a-HfO2 with an OH site density of 6.7 sites/nm², HfCl4 adsorbed on a full inhibitor layer of HCOOH (bound by HCOOH + OH* → CHO2* + H2O; 6.7 per nm²), less one molecule per cell,, 1.19 nm² cell by HSE06-D3(BJ)//r2SCAN+rVV10 (remark: not checked against measurements; one patch of a glass that a learned potential made) -> molecular adsorption energy (negative if bound) -1.38 eV
an adatom of Bi on free-standing monolayer 1T-SnSe2 by rev-vdW-DF2 (remark: a further charge may be stable) -> most stable charge with Fermi level in mid gap 1 e
diffusion of the Si vacancy along the coincidence interface of tetragonal WSi2(110) with Ti-terminated TiN(111), matched at 4:9 surface cells, rotated by 0.2°, TiN strained by 1.2% and 0.4% by RPBE (remark: the same calculation in r2SCAN missed its lab check; an idealized interface) -> segregation energy from the same defect in bulk WSi2 (negative if bound) -0.93 eV
thermal ALD of NbSi2 on Si-terminated NbSi2(10-12) from Nb(CH3O)5, then SiHCl3, then H2, doses: 10 Pa for 2 s then 100 Pa for 10 s then 100 Pa for 10 s, with 5 s purges by a mean-field microkinetic model on r2SCAN+rVV10//rev-vdW-DF2 (worse than guessing on published processes) (remark: this model missed its lab check; growth from the precursor alone may be false; the model has no sink for the precursor's carbon, so any that stays limits growth; some by-products' volatility is assumed; saturation is unsure, as dense layers rebuild the surface; no growth of NbSi2, with solid NbC favoured; that may be false, as this functional puts deposition too far uphill; not yet steady) -> net Nb growth per cycle (100 °C) 0.0062 atoms/nm², net Si growth per cycle (100 °C) 0.00 atoms/nm²
otherwise hydrogen-terminated GaN(0001) surface with one substitutional magnesium atom on the nearest same-sublattice top-layer site not bonded to the reaction site, reaction NH2* + H* → NH3(g) (recombinative desorption) at two neighbouring top atoms (Ga-NH2 and Ga-H), H on three top atoms in four, 1.05 nm² cell by RPBE//r2SCAN+rVV10 (remark: not checked against measurements; the surface rearranged as it relaxed) -> reaction energy (to the separated products) 0.02 eV, reaction energy (to the adsorbed products, before desorption) -0.76 eV, desorption energy of the gaseous product 0.78 eV
outward diffusion of H at the ferromagnetic Co(0001) surface, 2.1 H atoms/nm², from its most stable site up to 2.15 Å deep to that on the surface by RPBE on rescaled rev-vdW-DF2 geometries -> overall barrier (without zero-point energy) 0.13 eV
Al(Me-amd)I2* → Al(Me-amd)I* + I* on the Al/Ni-terminated NiAl(110) surface, Me-amd: N,N'-dimethylacetamidinate by r2SCAN+rVV10//rev-vdW-DF2 (remark: the same calculation in rev-vdW-DF2 missed its lab check; an earlier saddle may be higher; the top lies below the separated reactants or products) -> activation barrier from the adsorbed reactant -0.17 eV, energy of the transition state relative to the gas-phase reactant -2.07 eV
amorphous Si3N4 with 4.3 NH2 and 4.3 NH per 100 Å² of surface, reaction OctPO3H2 → C8H18O3P* + H* (by O-H scission, opening one of the surface's Si-N bonds; OctPO3H2 = octylphosphonic acid), 2.33 nm² cell, gas at 10 Pa by transition-state theory on rev-vdW-DF2//r2SCAN+rVV10 (remark: this method missed its lab check on sticking probabilities; a higher saddle may lie on the way; its edge-sharing tetrahedra may be unusually reactive; one patch of a glass that a learned potential made; the slab has a lower form) -> log10 of the rate constant of the reaction from the adsorbed state in s⁻¹ (250 °C) 12.1
a single Cu adatom on bare β-Mo2N(001), unreacted with the surface by RPBE (remark: the same calculation in r2SCAN+rVV10 missed its lab check) -> binding energy against the free atom (positive if bound) 2.63 eV
hydroxylated (101) face of α-cristobalite (SiO2) bearing 4.9 Q³ silanols per nm², etch step (*O)3Si(NH2) + HF(g) → (*O)3SiF + NH3(g) (HF replacing NH2), 1.63 nm² cell by r2SCAN+rVV10 -> highest occupied level of the slab (before the step, relative to vacuum) -7.45 eV, lowest unoccupied level of the slab (before the step, relative to vacuum) -1.41 eV, highest occupied level of the slab (after the step, with any gaseous product gone, relative to vacuum) -8.22 eV, lowest unoccupied level of the slab (after the step, with any gaseous product gone, relative to vacuum) -1.53 eV
gas-phase NH3 activation by Ni(CO)3 through oxidative addition to yield NiH(NH2)(CO)3 by ωB97M-V//ωB97X-D3(BJ) (remark: this method missed its lab check on transition metals' reaction enthalpies; a species has a lower, rearranged form) -> reaction enthalpy at 298 K 144.5 kJ/mol, Gibbs energy of reaction at 100 °C and 1 bar 194.0 kJ/mol, Gibbs energy of reaction at 200 °C and 1 bar 207.4 kJ/mol, Gibbs energy of reaction at 300 °C and 1 bar 220.6 kJ/mol, Gibbs energy of reaction at 400 °C and 1 bar 233.5 kJ/mol
additional N atom in a-Ta36Si14N50, in one cell, at the most stable site, with nearby atoms Si 1.74, Si 1.79, Ta 2.16, Ta 2.18 Å away by DFT (r2SCAN) (remark: a learned potential made the glass) -> vibrational frequency of N in the fixed host (lowest of three modes) 569 cm⁻¹, vibrational frequency of N in the fixed host (middle of three modes) 657 cm⁻¹, vibrational frequency of N in the fixed host (highest of three modes) 728 cm⁻¹